Calculated properties

## HF-treated Si(110) (starting termination of one H per top Si, uptake of 1.6 HF per nm²), recoil ejection of SiHF2 from the surface, center-of-mass impulse on SiHF2 along the outward normal, with its Si atom 0.91 Å below the highest atom and 1 Si-Si bond to the substrate, cell area 1.25 nm², T = 0 K
r2SCAN molecular dynamics results
remark: not checked against measurements
outward kinetic energy left to the SiHF2 once it has escaped (estimated after a recoil of 4.869 eV): 0.04 eV
outward kinetic energy left to the SiHF2 once it has escaped (estimated after a recoil of 5.595 eV): 1.25 eV

## the gas-phase ligand exchange Pt(CH2CHCH2)2 + SiCl(CH3)3 → Pt(CH2CHCH2)Cl + Si(CH2CHCH2)(CH3)3
r2SCAN-D4//ωB97X-D3(BJ) results
remark: not checked against measurements
reaction enthalpy at 298 K: 87.5 kJ/mol

## vanadium nitride (Fm-3m, #225), under [110] uniaxial tensile stress
r2SCAN results
remark: in r2SCAN the structure is unstable, or nearly so, even before it's strained
transverse strain (perpendicular to the load and to [001], at 1% tensile strain): -0.4 %
transverse strain (perpendicular to the load and to [001], at 2.5% tensile strain): -1.0 %
transverse strain (perpendicular to the load and to [001], at 5% tensile strain): -2.1 %
transverse strain (perpendicular to the load and to [001], at 7.5% tensile strain): -3.5 %
transverse strain (perpendicular to the load and to [001], at 10% tensile strain): -4.8 %
transverse strain (perpendicular to the load and to [001], at 12.5% tensile strain): -5.7 %

## aqueous Si-Ge scission with HF as the etching species (Si(GeH3)(OH)2-GeH3 cluster for SiGe), associative pathway, 2 additional explicit waters, etchant concentration 1 mol/L
r2SCAN-D4/SMD//B3LYP-D4 results
remark: this method missed its lab check; ωB97M-V's barriers for Ge and SiGe are far above those from measured etch rates
Gibbs energy barrier at 25 °C (largest rise from the reactants or any minimum reached first): 56.7 kJ/mol
log10 of the Eyring rate per bond in s⁻¹ (25 °C, 1 mol/L of etchant): 2.9

## C2H5 adsorbed on Mo(110) precovered with 10.7 F per nm², 1.12 nm² cell
rev-vdW-DF2 results
remark: this method missed its lab check on clean surfaces; the layer rearranges into a higher form than its reference, and a lower one may exist; the layer has a lower arrangement that the search missed
formation energy (against CH4(g) and H2(g)): 0.81 eV
change in adsorption energy from the clean surface (positive if weaker): 0.41 eV

## a single Mn adatom on bare β-Mo2N(001), unreacted with the surface
RPBE results
remark: the same calculation in r2SCAN+rVV10 missed its lab check
binding energy against the free atom (positive if bound): 2.27 eV

## reaction Ru(cymene)(tmm)* → Ru(tmm)* + cymene* on Ru(0001) precovered with 10.1 H per nm², 1.59 nm² cell, cymene: p-cymene, tmm: trimethylenemethane
harmonic transition-state theory on rev-vdW-DF2 results
remark: this method missed its lab check on clean surfaces' barriers; the search may have missed a lower arrangement of the layer; DFT didn't follow the whole path; may be too fast, as any rise to the separated fragments isn't counted
log10 of the forward rate constant in s⁻¹ (200 °C): 2.8
log10 of the forward rate constant in s⁻¹ (300 °C): 4.6
log10 of the forward rate constant in s⁻¹ (400 °C): 5.9

## Pca21-phase Hf0.5Zr0.5O2 doped with 6.25% La and 6.25% Y (cation-site basis) and containing 3.12% compensating O vacancies (O-site basis), no applied stress, one SQS realization with cell contents Hf14Zr14La2Y2O62
HSE06 results
remark: not checked against measurements
calculated band gap (counting any defect levels): 5.41 eV

## amorphous InGaZnO_x (In/Ga/Zn molar ratio 1/2/1), O atom (bonded to 2 Ga and 1 Zn; 3.28 Å from the defect) at an O vacancy with one H 3.3 Å away (charge -1; as H on metal; the missing O was bonded to 2 Ga and 1 Zn; the metals nearest to the vacant site are In at 1.5 Å, Ga at 1.8 Å, Zn at 2.1 Å, In at 3.2 Å and Ga at 3.3 Å)
LAK on r2SCAN geometries results
remark: such values missed their lab check; a learned potential made the glass; metals trap two of the electrons, and in HSE06 such forms are almost never as stable as charge +1
quadrupole coupling C_Q of ¹⁷O: 5.25 MHz

## zircon-type ZrSiO4, silicon-site vacancy, spin-polarized, total moment 0 μB at charge state -2 and 1 μB at charge state -3, not the lowest-energy structure but a metastable one at charge state -2
r2SCAN results
remark: one charge is never the lowest (negative U); a lower electronic state was found; one vibration describes it poorly; such values missed their lab check
Huang Rhys factor (charge -2, from the geometry of charge -3): 25
effective phonon energy (charge -2, along the -2/-3 configuration coordinate): 39 meV
Huang Rhys factor (charge -3, from the geometry of charge -2): 130
effective phonon energy (charge -3, along the -2/-3 configuration coordinate): 35 meV

## Ag_5/SiO2(101) (α-cristobalite, 2.4 OSiMe3 nm⁻², 2.4 OH nm⁻²), most stable cluster geometry obtained, surface reaction not included
rev-vdW-DF2 results
remark: the same calculation in r2SCAN+rVV10 missed its lab check; may include a change of the surface itself; an atom lies within the surface; the program warned about an electronic state; a cluster changed between flat and heaped in this method; the flat form isn't level
energy per atom relative to the bulk metal: 1.32 eV
binding energy per atom against free atoms (positive if bound): 1.44 eV
energy to split into adsorbed clusters of 3 and 2 atoms: 1.24 eV

## niobium carbide (Fm-3m, #225), silicon diffusing by the vacancy mechanism, substitutional on the C site, paired with a C vacancy, chemical potentials limited by the elemental phases or spontaneous vacancy formation, competing compounds neglected
r2SCAN results
remark: this method missed its lab check; diffusion in real samples may be far faster
activation energy of diffusion with equilibrium vacancies (Nb-rich): 2.39 eV
activation energy of diffusion with equilibrium vacancies (C-rich): 2.45 eV

## H-covered AlN(0001)-2×2 with N adatoms, reaction B(C2H5)3(g) + H* → B(C2H5)2* + C2H6(g) (exchange with a surface group; the molecule's C atom bonds to the surface group's H atom, and the rest of the molecule stays on the surface) at a surface N adatom, periodic cell with a 1.00 nm² cross section
r2SCAN+rVV10 results
remark: its k-points omit Γ, so the gap may be too wide
highest occupied level of the slab (before the step, relative to vacuum): -6.34 eV
lowest unoccupied level of the slab (before the step, relative to vacuum): -1.99 eV
highest occupied level of the slab (after the step, with any gaseous product gone, relative to vacuum): -5.77 eV
lowest unoccupied level of the slab (after the step, with any gaseous product gone, relative to vacuum): -2.04 eV

## the gas-phase reaction InMe2(SiH3) → InMe(SiH3) + Me
a collision-limit estimate on CCSD(T)//PBE0-D3(BJ) results
remark: not checked against measurements
log10 of an upper bound on the high-pressure rate constant in s⁻¹ (200 °C): -10.8
log10 of an upper bound on the high-pressure rate constant in s⁻¹ (300 °C): -5.8
log10 of an upper bound on the high-pressure rate constant in s⁻¹ (400 °C): -2.2

## CH3NCCH2 adsorbed on the Al/Cu-terminated (001) surface of η2-CuAl, indexed with b < c < a
rev-vdW-DF2 results
shortest bond from adsorbate C to surface Al: 2.06 Å
shortest bond from adsorbate N to surface Al: 1.95 Å
longest C-H bond length within the adsorbate: 1.11 Å
C-C bond length within the adsorbate: 1.44 Å
longest C-N bond length within the adsorbate: 1.47 Å

## wurtzite GaN (P63mc), In on Ga's site next to Mn on Ga's site, charge 0, spin 2, about Cs symmetry, nucleus: Ga with 4 N at 1.93 to 1.96 Å, 3.23 Å from the atom with the most spin, mean of 2 alike
HSE06 results
remark: the isotropic part lacks core polarization
principal ⁶⁹Ga hyperfine value (smallest in size): 16.3 MHz
principal ⁶⁹Ga hyperfine value (middle in size): 16.7 MHz
principal ⁶⁹Ga hyperfine value (largest in size): 20.5 MHz

## H-passivated 4H-SiC(0001), one H per surface Si, after H→Br exchange of 12.2 atoms per nm², lateral cell area of 0.98 nm²
r2SCAN+rVV10 results
remark: a rebuilt layer, which a real surface needn't reach; on the hexagonally stacked one of this polytype's two terraces; this method missed its lab check on level shifts
shift of the vacuum level from the unmodified surface (against the potential deep in the slab): 0.25 eV

## near-interfacial C_i defect in the SiO2-on-4H-SiC(1-100) structure, at a depth of 1.0 Å in amorphous SiO2 from interface 2, first shell of 1 C + 3 Si for defect charge +2 and 1 C + 2 Si for -2
HSE06 results
remark: one site in one model; shallow levels aren't counted; includes a wider rearrangement of the stack; the defect moves or rebonds away from this site; its depth differs with its charge
stable charge with the Fermi level at the VBM of 4H-SiC: 2 e
stable charge with the Fermi level at the CBM of 4H-SiC: 0.00 e

## reaction Ni(acac)2* → Ni(acac)* + acac* on Ni/Si-terminated NiSi(111) precovered with 3.9 I per nm², 1.54 nm² cell, acac: acetylacetonate
harmonic transition-state theory on RPBE//rev-vdW-DF2 results
remark: no saddle, and the path may rise further; may be too fast, as any rise to the separated fragments isn't counted; DFT didn't follow the whole path; the reactant is unbound in this method, so this means little
log10 of the forward rate constant in s⁻¹ (200 °C): 11.4
log10 of the forward rate constant in s⁻¹ (300 °C): 11.6
log10 of the forward rate constant in s⁻¹ (400 °C): 11.8

## antipolar orthorhombic (Pbca) ZrO2 with Y on 6.25% of the cation sites and W on 3.12% of the cation sites, stress-free, one quasi-random Zr29Y2WO64 cell
PBEsol results
remark: not checked against measurements
shortest edge of the pseudocubic cell: 5.034 Å
middle edge of the pseudocubic cell: 5.083 Å
longest edge of the pseudocubic cell: 5.254 Å

## baddeleyite-type hafnium oxide, indium dopant on a hafnium site adjacent to a nitrogen dopant on an oxygen site, charge +1, spin 1/2, on the O site with 3 Hf at a mean 2.08 Å, about C1 symmetry, nucleus: In with 6 O at 2.09 to 2.31 Å, part of the defect, 3.1 Å from the atom with the most spin
r2SCAN on HSE06 geometries results
remark: the isotropic part lacks core polarization
isotropic ¹¹⁵In hyperfine coupling a: 3.92 MHz
axial ¹¹⁵In hyperfine coupling b (A∥ = a + 2b): 0.47 MHz

## aqueous peracetic acid with HF oxidizing the Ge-Ge bond of the germanium model cluster GeH(GeH3)2-GeH3, concerted oxidation pathway, 3 extra explicit waters, 1 mol L⁻¹ pre-associated etchant
ωB97M-V/SMD//B3LYP-D4 results
remark: this method missed its lab check
Gibbs energy of the reactant complex relative to the separated reactants (25 °C): 15.7 kJ/mol
Gibbs energy of the product complex relative to the separated reactants (25 °C): -329.8 kJ/mol

## Sb on Si's site near the interface of pseudomorphic Si0.75Ge0.25 on Si(001), 2.1 Å into the Si0.75Ge0.25 from interface 1, at a site bonded to 4 Si, Fermi level at the VBM of Si0.75Ge0.25, against rhombohedral Sb and Si
HSE06 results
remark: one site in one model; not checked against measurements
formation energy (charge +1): 0.33 eV

## the second intermediate in the aqueous cleavage of the In-O bond of In(OH)2(H2O)-OSi(OH)3 (a cluster model of a silicate of In) by HF with H3O⁺, 3 further explicit waters, etchant at 1 mol/L, its parts already together, a path on which the metal first binds the new group; at this point: with the bond whole and a new group other than water on the metal
B3LYP-D4/C-PCM results
In-O distance (bond to the leaving group): 2.294 Å
In-F distance (new bond): 2.076 Å
angle between the new bond and the bond to the leaving group: 87 degrees

## amorphous InGaZnO_x (In/Ga/Zn molar ratio 5/1/6), In atom (with a share of the trapped electrons; neighbours O at 2.14, 2.19, 2.23 and 2.35 Å; nearest metal Zn at 2.53 Å; 2.51 Å from the defect) at interstitial H (charge -1; as a hydroxyl; nearest metals Zn at 2.3 Å, Zn at 2.4 Å, Zn at 2.5 Å, In at 2.5 Å and Zn at 2.8 Å)
r2SCAN ΔSCF results
remark: not checked against measurements; a learned potential made the glass; it may ionize in a larger cell; metals trap two of the electrons, and in HSE06 such forms are almost never as stable as charge +1; without the cell's charged background, about 0.2 eV higher per unit of positive charge
core-level In 3d binding-energy shift (relative to its element's mean in the defect-free film): -0.40 eV

## amorphous ternary oxide containing gallium and zinc in a mole ratio of 1 to 1, O atom (bonded to 1 Ga and 2 Zn; 3.27 Å from the defect) at an O vacancy (charge 0; the missing O was bonded to 2 Ga and 1 Zn; nearest metals Zn at 1.4 Å, Ga at 1.7 Å, Ga at 3.0 Å, Ga at 3.1 Å and Ga at 3.4 Å)
r2SCAN results
remark: not checked against measurements; a learned potential made the glass; with the core hole its sign may differ
initial-state O 1s binding-energy shift (relative to its element's mean in the defect-free film): 0.03 eV
initial-state O 1s binding-energy shift (relative to the same atom without the defect): 0.04 eV

## amorphous InGaZnO_x (In/Ga/Zn molar ratio 3/2/1), Ga atom (bonded to 4 O at 1.79 to 1.91 Å), sample 7, generated by quenching, no defect introduced
LAK on r2SCAN geometries results
remark: such values missed their lab check; a learned potential made the glass; the sign means little, as η is near 1
quadrupole coupling C_Q of ⁷¹Ga: 22.8 MHz

## amorphous Ga-Zn oxide (Ga:Zn = 2:1), Zn atom (bonded to 4 O; 3.64 Å from the defect) at an O vacancy holding one H (charge -1; as H on metal; the missing O was bonded to 3 Ga; nearest metals Ga at 1.6 Å, Ga at 1.7 Å, Ga at 2.2 Å, Zn at 3.3 Å and Ga at 3.5 Å)
r2SCAN results
remark: not checked against measurements; a learned potential made the glass; metals trap two of the electrons; without the cell's charged background, about 0.2 eV higher per unit of positive charge; with the core hole its sign may differ
initial-state Zn 1s binding-energy shift (relative to its element's mean in the defect-free film): -0.25 eV
initial-state Zn 1s binding-energy shift (relative to the same atom without the defect): -0.04 eV

## monoclinic zirconia (P21/c, #14), tin dopant on a zirconium site, net magnetization 0 μB (q = 0), 1 μB (q = -1)
DD-r2SCAN results
remark: one charge is never the lowest (negative U)
transition level above valence band (0/-1): 5.16 eV
transition level below conduction band (0/-1): 0.85 eV

## one Sc atom on free-standing monolayer 1T-HfS2 with two S vacancies, one in each face and as close as they can be, where it lands, in a periodic sheet of 46 atoms
r2SCAN+rVV10 results
highest filled level relative to the vacuum (on the atom's side): -4.38 eV
lowest empty level relative to the vacuum (on the atom's side): -4.18 eV

## displacement of 2 H2O from aqueous [Fe(H2O)6]³⁺ by one C4H2O4²⁻ ion to form [Fe(C4H2O4)(H2O)4]⁺, ligand, in any protonation state: maleate
ωB97M-V/C-PCM//B3LYP-D4 with no outer waters results
remark: the same calculation in ωB97M-V/SMD missed its lab check
log10 of the binding constant at 25 °C: 38.3

## amorphous InGaZnO_x (In/Ga/Zn molar ratio 1/4/1), Ga atom (bonded to 5 O at 1.86 to 2.06 Å), sample 6, generated by quenching, no defect introduced
r2SCAN with semicore states results
remark: such values missed their lab check; a learned potential made the glass
quadrupole coupling C_Q of ⁷¹Ga: -16.7 MHz